Computed values

compound & system & method & H···Br separation in the nascent bond [angstrom] & MBO(H···Br) for the bond being formed \\
\hline
activated complex in the gas-phase protolytic reaction between TiBr₄ and CH₃CH₂OH that yields Ti(CH₃CH₂O)Br₃ and HBr & reaction path with 2S+1 = 1 & ωB97X-D3(BJ) & 1.59 & 0.64 \\